NbSi<sub>2</sub> in P6<sub>2</sub>22, C40 structure, (0001)[-12-10] shear, all other stress components relaxed | r2SCAN | normal strain ε<sub>n</sub> across the shear plane at γ = 1.4% 0.0 % | normal strain ε<sub>n</sub> across the shear plane at γ = 3.5% 0.1 % | normal strain ε<sub>n</sub> across the shear plane at γ = 7% 0.2 % | normal strain ε<sub>n</sub> across the shear plane at γ = 10.5% 0.5 % | normal strain ε<sub>n</sub> across the shear plane at γ = 14% 1.0 % | normal strain ε<sub>n</sub> across the shear plane at γ = 17.5% 1.6 %